First-principles data

r2SCAN+rVV10 run on polar o-HfO2 with 6.25% of the cations replaced by Gd and 1.56% of the O sites left vacant as compensation, (001) film at -1% biaxial strain, one quasi-random Hf30Gd2O63 cell finished: average Born effective charge of Gd = 4.04 e, average Born effective charge of Hf = 5.18 e, average Born effective charge of O = -2.59 e